Calculated properties

With r²SCAN+rVV10, we obtain for the strontium lead sulfide Sr3PbS4 (space group I4/mmm, No. 139) a heavier-carrier mean m* of 0.29 m_e.